Relaxed structures from a DFT study of AsH3 adsorbed on hydroxylated β-Ga2O3(010), with 5.8 terminal OH and 5.8 bridging OH per nm²

They can include metastable forms and reference structures, such as a clean host or a free molecule. Learned potentials proposed many of the starting structures, and made any amorphous part.

A slab (AsGa48H35O88), relaxed in r2SCAN+rVV10 with the first 64 atoms held:
172
Lattice="11.595 0 0 -2.9132 11.8541 0 0 0 29" pbc="T T F"
H 0.086 2.013 5
H 5.877 2.017 5.003
H 3.481 5.823 5.08
H 9.279 5.826 5.08
H 0.776 6.104 5.14
H 6.575 6.106 5.142
H 3.143 9.469 5.338
H 8.938 9.467 5.337
O 2.661 6.245 5.365
O 8.458 6.245 5.366
O -0.102 5.953 5.536
O 5.697 5.956 5.538
O 2.764 10.25 5.752
O 8.56 10.249 5.751
O -0.211 1.915 5.909
O 5.583 1.913 5.912
H -0.789 7.461 6.334
H 5.008 7.463 6.335
H 4.661 0.448 6.402
H 10.461 0.448 6.402
H -1.98 11.414 6.382
H 3.818 11.414 6.382
H 4.384 3.201 6.571
H 10.173 3.206 6.567
Ga 0.117 4.928 7.009
Ga 5.914 4.929 7.009
Ga 2.827 6.977 6.999
Ga 8.624 6.977 7
O 1.466 0.061 7.066
O 7.263 0.061 7.067
O -1.32 7.886 7.054
O 4.476 7.888 7.054
O 1.3 11.826 7.138
O 7.098 11.827 7.137
O 1.547 3.789 7.156
O 7.344 3.789 7.156
O 4.306 3.982 7.152
O 10.102 3.982 7.155
O 1.374 8.075 7.207
O 7.172 8.075 7.207
Ga 1.709 9.922 7.244
Ga 7.506 9.922 7.244
Ga 1.116 1.959 7.26
Ga 6.912 1.959 7.261
Ga 2.921 4.041 8.534
Ga 8.717 4.042 8.535
Ga 4.236 1.048 8.644
Ga 10.034 1.049 8.644
O 2.686 2.036 8.598
O 8.483 2.036 8.598
O 0.06 5.902 8.586
O 5.857 5.903 8.587
O 2.857 5.961 8.554
O 8.654 5.961 8.554
Ga -0.029 7.827 8.558
Ga 5.768 7.827 8.558
O 0.17 9.835 8.603
O 5.967 9.835 8.604
Ga -1.381 10.825 8.586
Ga 4.416 10.825 8.587
O 2.834 9.941 8.747
O 8.632 9.941 8.747
O 0.025 1.931 8.768
O 5.823 1.93 8.769
O 9.947 3.979 10.048
O -1.294 7.88 10.039
O 4.504 7.88 10.04
O 1.543 3.848 10.136
O 7.338 3.849 10.132
O 4.148 3.979 10.054
Ga -0.034 4.836 10.068
Ga 5.76 4.838 10.07
Ga 2.897 7.001 10.074
Ga 8.694 7.003 10.072
O 1.329 8.012 10.138
O 7.127 8.014 10.138
O 4.276 0.047 10.187
O 10.072 0.05 10.188
Ga 1.33 1.871 10.219
Ga 7.127 1.869 10.22
Ga 1.549 9.991 10.211
Ga 7.347 9.994 10.211
O -1.4 11.815 10.156
O 4.394 11.814 10.158
Ga 2.987 4.044 11.578
Ga 8.777 4.043 11.559
O 0.046 5.9 11.57
O 5.84 5.9 11.572
O 2.812 5.962 11.595
O 8.609 5.96 11.591
Ga -0.128 7.817 11.563
Ga 5.672 7.819 11.564
O 0.091 9.796 11.646
O 5.889 9.802 11.645
Ga 4.353 1.064 11.729
Ga 10.151 1.067 11.732
O 0.173 1.924 11.742
O 5.966 1.928 11.741
O 2.777 2.06 11.659
O 8.572 2.062 11.659
O 2.708 9.933 11.743
O 8.506 9.943 11.743
Ga -1.476 10.813 11.711
Ga 4.318 10.809 11.711
O 4.268 4.018 13.034
O 10.081 4.009 13.003
O -1.415 7.846 13.019
O 4.384 7.855 13.018
Ga 0.078 4.887 13.086
Ga 5.86 4.891 13.093
Ga 2.805 6.959 13.138
Ga 8.594 6.962 13.134
O 4.268 0.021 13.242
O 1.632 3.909 13.182
O 7.423 3.911 13.174
O 1.245 7.941 13.165
O 7.043 7.952 13.154
Ga 1.445 9.952 13.229
Ga 7.241 9.96 13.226
O 10.061 0.032 13.252
Ga 1.42 1.895 13.253
Ga 7.202 1.893 13.258
O -1.436 11.826 13.262
O 4.359 11.824 13.261
Ga 8.986 3.995 14.506
Ga -0.296 7.851 14.527
Ga 5.502 7.856 14.527
O 5.829 1.949 14.649
O 0.017 1.969 14.626
O 2.797 2.148 14.623
O 8.576 2.162 14.628
Ga 3.176 3.999 14.573
O 0.1 5.948 14.61
O 5.919 5.971 14.601
O 0.042 9.697 14.585
O 5.844 9.7 14.586
O 2.874 5.91 14.685
O 8.654 5.896 14.673
O 2.74 9.889 14.741
O 8.539 9.885 14.735
Ga 4.22 1.01 14.807
Ga 10.004 1.025 14.816
Ga -1.406 10.801 14.807
Ga 4.392 10.8 14.806
H -0.033 2.751 15.2
H 5.717 2.764 15.182
H -0.375 5.481 15.333
H 5.476 5.47 15.328
H 3.408 6.424 15.362
H 9.186 6.396 15.357
H 2.205 10.302 15.461
H 8.005 10.29 15.457
O 4.623 4.037 15.823
O 10.279 4.047 15.891
O -1.336 7.518 16.03
O 4.456 7.53 16.03
O 10.24 0.015 16.294
O 1.508 11.842 16.283
H -1.719 8.3 16.438
H 4.065 8.313 16.427
O -1.273 11.539 16.443
O 4.564 11.528 16.441
H 0.788 0.042 16.726
H 6.664 0.113 16.719
H 0.631 11.689 16.678
H 6.451 11.702 16.686
H 4.392 3.982 16.753
H 9.931 4.011 16.785
As 1.545 3.902 17.196
H 0.699 2.743 17.662
H 0.75 4.957 17.929
H 2.548 3.735 18.323

A slab (AsGa48H35O88), relaxed in r2SCAN+rVV10 with the first 64 atoms held:
172
Lattice="11.595 0 0 -2.9132 11.8541 0 0 0 29" pbc="T T F"
H 0.086 2.013 5
H 5.877 2.017 5.003
H 3.481 5.823 5.08
H 9.279 5.826 5.08
H 0.776 6.104 5.14
H 6.575 6.106 5.142
H 3.143 9.469 5.338
H 8.938 9.467 5.337
O 2.661 6.245 5.365
O 8.458 6.245 5.366
O -0.102 5.953 5.536
O 5.697 5.956 5.538
O 2.764 10.25 5.752
O 8.56 10.249 5.751
O -0.211 1.915 5.909
O 5.583 1.913 5.912
H -0.789 7.461 6.334
H 5.008 7.463 6.335
H 4.661 0.448 6.402
H 10.461 0.448 6.402
H -1.98 11.414 6.382
H 3.818 11.414 6.382
H 4.384 3.201 6.571
H 10.173 3.206 6.567
Ga 0.117 4.928 7.009
Ga 5.914 4.929 7.009
Ga 2.827 6.977 6.999
Ga 8.624 6.977 7
O 1.466 0.061 7.066
O 7.263 0.061 7.067
O -1.32 7.886 7.054
O 4.476 7.888 7.054
O 1.3 11.826 7.138
O 7.098 11.827 7.137
O 1.547 3.789 7.156
O 7.344 3.789 7.156
O 4.306 3.982 7.152
O 10.102 3.982 7.155
O 1.374 8.075 7.207
O 7.172 8.075 7.207
Ga 1.709 9.922 7.244
Ga 7.506 9.922 7.244
Ga 1.116 1.959 7.26
Ga 6.912 1.959 7.261
Ga 2.921 4.041 8.534
Ga 8.717 4.042 8.535
Ga 4.236 1.048 8.644
Ga 10.034 1.049 8.644
O 2.686 2.036 8.598
O 8.483 2.036 8.598
O 0.06 5.902 8.586
O 5.857 5.903 8.587
O 2.857 5.961 8.554
O 8.654 5.961 8.554
Ga -0.029 7.827 8.558
Ga 5.768 7.827 8.558
O 0.17 9.835 8.603
O 5.967 9.835 8.604
Ga -1.381 10.825 8.586
Ga 4.416 10.825 8.587
O 2.834 9.941 8.747
O 8.632 9.941 8.747
O 0.025 1.931 8.768
O 5.823 1.93 8.769
O 4.15 3.978 10.048
O 9.947 3.979 10.048
O -1.294 7.88 10.04
O 4.504 7.88 10.04
O 1.542 3.847 10.133
O 7.339 3.847 10.133
Ga -0.035 4.838 10.068
Ga 5.762 4.838 10.069
Ga 2.897 7.002 10.073
Ga 8.694 7.002 10.074
O 1.33 8.014 10.139
O 7.128 8.014 10.139
O 4.276 0.048 10.188
O 10.073 0.048 10.188
Ga 1.33 1.869 10.219
Ga 7.128 1.868 10.221
Ga 1.55 9.992 10.213
Ga 7.347 9.993 10.213
O -1.401 11.813 10.157
O 4.396 11.813 10.158
Ga 2.985 4.043 11.564
Ga 8.781 4.042 11.561
O 0.049 5.902 11.569
O 5.846 5.902 11.569
O 2.814 5.96 11.592
O 8.612 5.959 11.593
Ga -0.127 7.819 11.564
Ga 5.671 7.819 11.564
O 0.09 9.799 11.648
O 5.888 9.8 11.648
Ga 4.353 1.065 11.732
Ga 10.151 1.064 11.733
O 0.172 1.923 11.741
O 5.97 1.923 11.743
O 2.776 2.06 11.656
O 8.574 2.06 11.66
O 2.707 9.939 11.746
O 8.505 9.941 11.746
Ga -1.478 10.813 11.713
Ga 4.319 10.812 11.714
O 4.289 4.008 13.003
O 10.088 4.009 13.002
O -1.414 7.843 13.02
O 4.383 7.846 13.019
Ga 0.082 4.892 13.086
Ga 5.877 4.893 13.088
Ga 2.8 6.958 13.137
Ga 8.596 6.957 13.138
O 4.265 0.029 13.25
O 1.638 3.911 13.172
O 7.433 3.91 13.172
O 1.245 7.944 13.165
O 7.042 7.944 13.161
Ga 1.443 9.957 13.232
Ga 7.24 9.957 13.231
O 10.061 0.03 13.253
Ga 1.412 1.896 13.254
Ga 7.206 1.894 13.26
O -1.437 11.827 13.264
O 4.361 11.826 13.265
Ga 3.21 3.993 14.524
Ga 9.003 3.993 14.513
Ga 5.499 7.849 14.53
Ga -0.297 7.85 14.53
O 0.018 1.971 14.634
O 5.822 1.961 14.647
O 2.787 2.159 14.622
O 8.579 2.163 14.633
O 0.108 5.95 14.611
O 5.907 5.953 14.609
O 0.039 9.697 14.586
O 5.839 9.694 14.585
O 2.863 5.891 14.676
O 8.656 5.888 14.678
O 2.738 9.892 14.743
O 8.537 9.886 14.739
Ga 4.212 1.02 14.816
Ga 10.007 1.023 14.819
Ga -1.409 10.801 14.809
Ga 4.391 10.798 14.81
H 5.745 2.749 15.219
H -0.05 2.757 15.207
H -0.354 5.469 15.336
H 5.455 5.463 15.336
H 3.394 6.399 15.359
H 9.189 6.394 15.361
H 2.203 10.307 15.463
H 8.002 10.298 15.458
O 4.554 4.037 15.856
O 10.322 4.041 15.873
O -1.346 7.514 16.025
O 4.443 7.518 16.022
O 1.509 11.846 16.285
O 7.326 11.852 16.287
H -1.731 8.293 16.438
H 4.056 8.298 16.429
O -1.267 11.55 16.439
O 4.564 11.531 16.442
H 0.796 0.052 16.728
H 6.661 0.105 16.728
H 0.636 11.695 16.686
H 6.453 11.694 16.688
H 4.23 4.006 16.761
H 10.016 4.014 16.783
H 1.625 4.789 16.862
H 1.698 2.605 16.966
As 1.32 3.732 17.912
H 2.732 3.801 18.472

A slab (AsGa48H35O88), relaxed in r2SCAN+rVV10 with the first 64 atoms held:
172
Lattice="11.595 0 0 -2.9132 11.8541 0 0 0 29" pbc="T T F"
H 0.086 2.013 5
H 5.877 2.017 5.003
H 3.481 5.823 5.08
H 9.279 5.826 5.08
H 0.776 6.104 5.14
H 6.575 6.106 5.142
H 3.143 9.469 5.338
H 8.938 9.467 5.337
O 2.661 6.245 5.365
O 8.458 6.245 5.366
O -0.102 5.953 5.536
O 5.697 5.956 5.538
O 2.764 10.25 5.752
O 8.56 10.249 5.751
O -0.211 1.915 5.909
O 5.583 1.913 5.912
H -0.789 7.461 6.334
H 5.008 7.463 6.335
H 4.661 0.448 6.402
H 10.461 0.448 6.402
H -1.98 11.414 6.382
H 3.818 11.414 6.382
H 4.384 3.201 6.571
H 10.173 3.206 6.567
Ga 0.117 4.928 7.009
Ga 5.914 4.929 7.009
Ga 2.827 6.977 6.999
Ga 8.624 6.977 7
O 1.466 0.061 7.066
O 7.263 0.061 7.067
O -1.32 7.886 7.054
O 4.476 7.888 7.054
O 1.3 11.826 7.138
O 7.098 11.827 7.137
O 1.547 3.789 7.156
O 7.344 3.789 7.156
O 4.306 3.982 7.152
O 10.102 3.982 7.155
O 1.374 8.075 7.207
O 7.172 8.075 7.207
Ga 1.709 9.922 7.244
Ga 7.506 9.922 7.244
Ga 1.116 1.959 7.26
Ga 6.912 1.959 7.261
Ga 2.921 4.041 8.534
Ga 8.717 4.042 8.535
Ga 4.236 1.048 8.644
Ga 10.034 1.049 8.644
O 2.686 2.036 8.598
O 8.483 2.036 8.598
O 0.06 5.902 8.586
O 5.857 5.903 8.587
O 2.857 5.961 8.554
O 8.654 5.961 8.554
Ga -0.029 7.827 8.558
Ga 5.768 7.827 8.558
O 0.17 9.835 8.603
O 5.967 9.835 8.604
Ga -1.381 10.825 8.586
Ga 4.416 10.825 8.587
O 2.834 9.941 8.747
O 8.632 9.941 8.747
O 0.025 1.931 8.768
O 5.823 1.93 8.769
O 4.15 3.978 10.048
O 9.948 3.979 10.048
O -1.294 7.88 10.04
O 4.504 7.88 10.04
O 1.542 3.847 10.133
O 7.339 3.847 10.133
Ga -0.035 4.838 10.068
Ga 5.762 4.838 10.069
Ga 2.897 7.002 10.073
Ga 8.694 7.002 10.073
O 1.33 8.014 10.139
O 7.128 8.014 10.139
O 4.276 0.048 10.188
O 10.073 0.048 10.188
Ga 1.33 1.869 10.219
Ga 7.127 1.868 10.221
Ga 1.55 9.992 10.213
Ga 7.347 9.993 10.212
O -1.401 11.813 10.157
O 4.396 11.813 10.158
Ga 2.984 4.043 11.563
Ga 8.781 4.042 11.561
O 0.049 5.902 11.568
O 5.846 5.902 11.569
O 2.814 5.96 11.592
O 8.611 5.959 11.593
Ga -0.128 7.819 11.564
Ga 5.671 7.819 11.564
O 0.09 9.799 11.648
O 5.888 9.8 11.648
Ga 4.353 1.065 11.732
Ga 10.151 1.064 11.733
O 0.172 1.923 11.741
O 5.97 1.923 11.743
O 2.776 2.06 11.656
O 8.574 2.06 11.66
O 2.707 9.938 11.746
O 8.505 9.94 11.746
Ga -1.478 10.812 11.713
Ga 4.319 10.812 11.714
O 4.289 4.009 13.003
O 10.088 4.009 13.002
O -1.414 7.843 13.02
O 4.383 7.846 13.019
Ga 0.082 4.892 13.086
Ga 5.876 4.893 13.088
Ga 2.8 6.958 13.136
Ga 8.596 6.957 13.138
O 4.265 0.029 13.25
O 1.637 3.911 13.172
O 7.433 3.91 13.172
O 1.244 7.944 13.165
O 7.042 7.944 13.161
Ga 1.443 9.957 13.232
Ga 7.24 9.957 13.231
O 10.061 0.03 13.253
Ga 1.412 1.896 13.254
Ga 7.206 1.895 13.26
O -1.438 11.827 13.264
O 4.361 11.826 13.265
Ga 3.209 3.994 14.524
Ga 9.003 3.994 14.513
Ga 5.499 7.849 14.53
Ga -0.298 7.85 14.53
O 0.018 1.971 14.634
O 5.821 1.961 14.647
O 2.787 2.159 14.622
O 8.579 2.163 14.633
O 0.107 5.95 14.61
O 5.907 5.953 14.61
O 0.039 9.697 14.585
O 5.839 9.694 14.585
O 2.863 5.891 14.675
O 8.656 5.889 14.678
O 2.737 9.892 14.743
O 8.537 9.886 14.739
Ga 4.212 1.02 14.816
Ga 10.007 1.023 14.819
Ga -1.409 10.8 14.809
Ga 4.391 10.798 14.81
H 5.744 2.749 15.219
H -0.05 2.756 15.207
H -0.355 5.469 15.336
H 5.454 5.463 15.337
H 3.394 6.4 15.358
H 9.188 6.394 15.361
H 2.203 10.306 15.463
H 8.002 10.298 15.458
O 4.553 4.038 15.857
O 10.322 4.041 15.873
O -1.345 7.514 16.026
O 4.442 7.519 16.022
O 1.509 11.846 16.285
O 7.326 11.852 16.287
H -1.728 8.293 16.44
H 4.054 8.299 16.428
O -1.267 11.55 16.438
O 4.564 11.53 16.442
H 0.797 0.054 16.728
H 6.661 0.105 16.728
H 0.635 11.695 16.686
H 6.452 11.694 16.687
H 4.229 4.006 16.762
H 10.016 4.017 16.784
H 1.624 4.809 16.868
H 1.692 2.624 16.954
As 1.317 3.744 17.909
H 2.729 3.806 18.47
